Computed values

Within DFT-r2SCAN, Si at the Σ5 (210)/[001] symmetric tilt GB in body-centred cubic W (W substitutional site, 0.7 Å off the boundary plane, 1 solute/0.90 nm²) (remark: this method missed its lab check; the solute relaxes over 1 Å off that site) is found to have a segregation energy ΔE_seg from a bulk W substitutional site (negative if bound) of -2.30 eV.